DFT results

Task: estimate the optB88-vdW result for ordered TiTa1.5Nb1.5C2 (P3m1) (-0.5% strain applied along the [0001] axis).
Answer: volume per atom 13.8 Å3/atom

Q: What does r²SCAN give for CsNa7Co2O6 (C2/m)?
A: The maximum atom-resolved spin moment is 2.510 μ_B.

Measurements on FeI2 (P-3m1) find an ordered moment of 3.7 μB (CdI2 type, for Fe).
Task: estimate the PBEsol result for iron(II) iodide (FeI2) (P-3m1).
Answer: density of states within about 0.4 eV of the Fermi energy 1.040 states/eV per atom and maximum atom-resolved spin moment 3.271 μ_B

Q: What does PBE0@PBE give for ordered BiGa0.5In0.5O3 (P-6m2)?
A: The calculated bandgap energy is 3.03 eV.